First-principles data

Crystal	Symmetry	System	Method	Computed electronic band gap [eV]
Hf₂Zr₃Se₇Te₃	#8	2D slab, 1-layer slab	HSE06+D3(BJ)	0.4
3R-Lu₂CCl₂	-	-	r2SCAN	1.2
Y2Pd2In	P4/mbm	(100) surface, 7.7 Å film	HSE06	0.0
NbCr	#221	(110)-oriented surface, d_slab = 4.3 Å	PBEsol	0.0
HfNi₂Ga	#225	-	r2SCAN	0.0
Pd₂Al	-	(001)-cut slab, thickness ≈ 15 Å, Pt substituted for the outermost Pd	HSE06	0.0
BSe	#42	2D slab, 4L	LDA	2.0
BaSrAu₄	#191	(112̄0)-oriented surface, d_slab = 7.1 Å	HSE06	0.0
Nb₃WMo₆	#11	(010)-oriented surface, d_slab = 9.0 Å	HSE06	0.0
BeAg2SiTe4	Fmm2	-	r2SCAN	0.3
Sr₄Mg₃	-	(110)-cut slab, thickness ≈ 9 Å	SG4	0.0
Hf₂Ni₄ZnGa	#164	-	HSE06	0.0
SrLa₄Se₅	#139	(110)-oriented surface, d_slab = 12.1 Å	r²SCAN+rVV10+SOC	0.0
InNbO₄	#5	-	MN12-SX	4.1
NiGeO₃	#148	(0001)-oriented surface, d_slab = 13.6 Å	N12	0.7
Zr2PtGe2	P4/mbm	(100) surface, 6.5 Å film	HISS	0.6
CdGa2HfO6	P-3m1	(11-20) surface, 5.1 Å film	r²SCAN+D3(BJ)-ATM	2.5
BaZn₂Si₂	#139	-	HSE06	0.0
MnCo₃	#166	(0001)-oriented surface, d_slab = 3.9 Å	HSE06	0.0
V₅Ga₃	#119	-	HSE06	0.0
KGeO₆I	#149	(112̄0)-oriented surface, d_slab = 5.0 Å	HSE06	3.1
Cr₈Ru₅	-	(101̄1)-cut slab, thickness ≈ 8 Å, Ta substituted for the outermost Cr	HISS	0.0
Ca4PdAg	P4/mcc	-	HSE06	0.0
Ba₂PdSn₆	#164	(101̄0)-oriented surface, d_slab = 17.8 Å	HSE12s	0.0
KClF₂	#166	(112̄0)-oriented surface, d_slab = 8.6 Å	HSEsol	5.2
Ca₂ZrPbO₆	#146	-	DSH	5.1
CoVS₃	#11	-	HSE06	0.0
Cd₃S₂Te	#44	(100)-oriented surface, d_slab = 6.4 Å	HISS+SOC	2.8
Mg₄La₂PtAg	#38	(110)-oriented surface, d_slab = 7.8 Å	vdW-DF2	0.0
Ba₂LaAcO₄I₂	#38	-	r2SCAN	3.9
Ru₃ZnSi₂	#123	-	HSE06	0.0
In₂F₃	#12	-	HSE06	2.0